compound  symmetry  functional  heat of formation [eV/atom]
AlCdInO4  R3m  MACE-MPA-0 (machine-learned potential)  -2.03
monoclinic Sb₄SeTe₅  C2/m, no. 12  rVV10  -0.15
tetragonal HfZr₃Pt₂  P4mm, no. 99  PBEsol  -0.74
orthorhombic Al₄NP₃  Amm2, no. 38  MACE-MPA-0 (machine-learned potential)  -0.67